crystal  symmetry  system  method  remark  result
cubic Nb6InPb  #200  -  PBE  -  DOS within ~0.2 eV of EF 1.467 states/eV per atom
rhombohedral NaSn2As2  #166  +2.4% uniaxial strain along [1-100], other dimensions held  PW91  -  DOS within ~0.2 eV of EF 0.350 states/eV per atom; total energy per atom referenced to zero strain 3.221 meV atom⁻¹; uniaxial stress (tension positive) 1.474 GPa
orthorhombic Mo2Ru3Ag3  #38  +3.6% shear strain between [001] and [010]  PBE  -  DOS within ~0.2 eV of EF 0.671 states/eV per atom
cubic Zn3As2  #224  on the lattice of Zn3P2  AM05  -  DOS within ~0.2 eV of EF 0.138 states/eV per atom
trigonal Au3Ag2  #164  -  PBE  -  DOS within ~0.2 eV of EF 0.283 states/eV per atom
tetragonal MnFePt3Ni3  #115  -1.5% biaxial strain in the (001) plane  PBE  -  DOS within ~0.2 eV of EF 0.663 states/eV per atom; spin polarization near EF -28.08 %; largest atomic spin magnetic moment 3.607 μ_B; total energy per atom referenced to zero strain 5.295 meV atom⁻¹; direction-averaged in-plane stress σip (positive for tension) -4.317 GPa
Ge2Au2Te5  P-3m1  -2.4% uniaxial strain along [1-100], other dimensions held  rev-vdW-DF2  doubtful  DOS within ~0.2 eV of EF 0.395 states/eV per atom
orthorhombic Ag2Cd  #71  +2.4% biaxial strain in the (001) plane  PBE  -  DOS within ~0.2 eV of EF 0.294 states/eV per atom; direction-averaged in-plane stress σip (positive for tension) 2.624 GPa
orthorhombic Hf2CoNi3Si4  #21  -2% uniaxial strain along [100]  PBEsol  -  DOS within ~0.2 eV of EF 0.574 states/eV per atom; spin polarization near EF 8.13 %; largest atomic spin magnetic moment 0.378 μ_B; total energy per atom referenced to zero strain 3.939 meV atom⁻¹; uniaxial stress (tension positive) -4.842 GPa
CSi7  R3  +0.8% biaxial strain in the (0001) plane  PBEsol  -  DOS within ~0.2 eV of EF 0.142 states/eV per atom; total energy per atom referenced to zero strain 1.266 meV atom⁻¹; direction-averaged in-plane stress σip (positive for tension) 1.670 GPa
rhombohedral ordered Hf0.2Zr0.4Ti0.4N  #166  -  vdW-DF-cx  -  DOS within ~0.2 eV of EF 0.377 states/eV per atom
orthorhombic HfWRu2  #47  -  PBE  -  DOS within ~0.2 eV of EF 1.052 states/eV per atom; mean carrier speed at the Fermi energy 3.625 10⁵ m/s
tetragonal Sr2RuNbO6  #87  +1.5% biaxial strain in the (001) plane, other dimensions held  PBEsol+D3(BJ)-ATM  -  DOS within ~0.2 eV of EF 0.335 states/eV per atom; spin polarization near EF -71.73 %; largest atomic spin magnetic moment 0.571 μ_B; total energy per atom referenced to zero strain 7.381 meV atom⁻¹; direction-averaged in-plane stress σip (positive for tension) 6.191 GPa
InGaNSb  P3m1  -1% biaxial strain in the (0001) plane  LAK  -  DOS within ~0.2 eV of EF 0.187 states/eV per atom
monoclinic MgSnGe2Sb4  #8  -3% uniaxial strain along [010]  r2SCAN  -  DOS within ~0.2 eV of EF 0.337 states/eV per atom; uniaxial stress (tension positive) -3.436 GPa
monoclinic Sr2RuSnO6  #12  -1% uniaxial strain along [100]  PBEsol  -  DOS within ~0.2 eV of EF 0.485 states/eV per atom; spin polarization near EF -99.13 %; largest atomic spin magnetic moment 1.370 μ_B; total energy per atom referenced to zero strain 0.745 meV atom⁻¹; uniaxial stress (tension positive) -1.802 GPa